Calculated properties

[one-shot HSE06 on r2SCAN+rVV10 orbitals and geometries] freestanding (100)-oriented brookite (Pbca) TiO2 film 3 cation layers thick, indexed on a 9.2 × 5.4 × 5.1 Å cell, bare (remark: not checked against measurements; these methods wrongly put other TiO2 phases below rutile): E − E_bulk(rutile, P42/mnm) = 517.6 meV per cation, energy of the parent bulk crystal relative to bulk rutile (P42/mnm) = -42.7 meV per cation